First-principles data

chalcopyrite cadmium tin diarsenide, -1.5% biaxial strain in the (100) plane, other dimensions held
functional: PBEsol
energy relative to the unstrained cell: 4.869 meV/atom
mean in-plane stress, positive in tension: -1.924 GPa

rutile GeO2 in P42/mnm, +3.6% shear strain between [001] and [100]
functional: SOGGA
energy relative to the unstrained cell: 5.445 meV/atom
shear stress: 5.156 GPa

In2GaAsSb2 in No. 156, +0.75% biaxial strain in the (0001) plane
functional: SevenNet-0+D3(BJ) (machine-learned potential)
energy relative to the unstrained cell: 0.647 meV/atom
mean in-plane stress, positive in tension: 0.455 GPa

P2Se in No. 11, +1.5% biaxial strain in the (001) plane
functional: rVV10
energy relative to the unstrained cell: 2.946 meV/atom
mean in-plane stress, positive in tension: 1.363 GPa

MgZnGeS4 in No. 82, +2.4% uniaxial strain along [110], other dimensions held
functional: PET-OMat-S+D3(BJ) (machine-learned potential)
energy relative to the unstrained cell: 3.137 meV/atom
uniaxial stress, positive in tension: 1.944 GPa

2H-tungsten(IV) selenide, +0.5% uniaxial strain along [11-20]
functional: GFN1-xTB (tight binding)
energy relative to the unstrained cell: 0.262 meV/atom
uniaxial stress, positive in tension: 0.867 GPa

BaGa in No. 166, +1.5% uniaxial strain along [11-20]
functional: r2SCAN
energy relative to the unstrained cell: 1.295 meV/atom
uniaxial stress, positive in tension: 0.748 GPa

zinc-blende cadmium(II) selenide, +2% uniaxial strain along [110]
functional: r2SCAN
energy relative to the unstrained cell: 1.405 meV/atom
uniaxial stress, positive in tension: 0.846 GPa

B3 beryllium monosulfide, -2% uniaxial strain along [110]
functional: r2SCAN
energy relative to the unstrained cell: 3.365 meV/atom
uniaxial stress, positive in tension: -3.701 GPa

Na2LiInBr2Cl4 in No. 1, +0.8% uniaxial strain along [100]
functional: LDA
energy relative to the unstrained cell: 0.159 meV/atom
uniaxial stress, positive in tension: 0.259 GPa

W2SeS2Te in No. 8, +0.5% uniaxial strain along [001]
functional: rVV10
energy relative to the unstrained cell: 0.278 meV/atom
uniaxial stress, positive in tension: 0.829 GPa

CaCu4P2 in No. 166, +0.5% biaxial strain in the (0001) plane
functional: PET-OMAD-S (machine-learned potential)
energy relative to the unstrained cell: 0.563 meV/atom
mean in-plane stress, positive in tension: 1.250 GPa